DFT results

Zn2Au2Sc3 in Cmmm | r²SCAN | nearest neighbours (Zn–Zn) 2.41 Å | nearest neighbours (Au–Zn) 2.68 Å | nearest neighbours (Sc–Zn) 2.83 Å | nearest neighbours (Sc–Au) 3.00 Å
Bi16O25 in I-42m | r²SCAN | electron density of states mass 4.6 m_e | effective density of conduction states at 300 K 2.4e+20 per cm³ | distance to the next conduction band of its spin 0.00 eV | distance to the conduction bottom of the other spin 1.41 eV | hole mass 5.7 m_e | hole density of states mass 2.5 m_e
ZnAgCa in Ima2 | r²SCAN | field gradient Vzz (Ca) 0.58 ×10²¹ V/m² | field gradient's asymmetry (Ca) 0.62 | quadrupole coupling size (Ca) 0.577 MHz | highest NQR line (Ca) 0.119 MHz | field gradient Vzz (Ag) 5.15 ×10²¹ V/m² | field gradient's asymmetry (Ag) 0.63
CeKO2 in R-3m | r²SCAN+U | volume 18.0 Å³/atom
MnNa6I2Br6 in Fm-3m | r²SCAN+U+rVV10 | distance to the next valence band of its spin 0.03 eV
Fr5H3Br2 in C2/m | r²SCAN+rVV10 shifted to the HSE06 gap | onset of direct absorption at 1 per μm 3.65 eV | theoretical onset above band gap 0.20 eV | onset of direct absorption at 10 per μm 4.23 eV | direct absorption at 589 nm 0.00 per μm | efficiency of an ideal solar cell 0.5 μm thick by direct absorption 0.7 %
Y4Te7 in P-42m | r²SCAN+rVV10 | volume 29.9 Å³/atom
PdHf2 in Fd-3m | r²SCAN | states at Fermi level with spin-orbit coupling 1.02 per eV per atom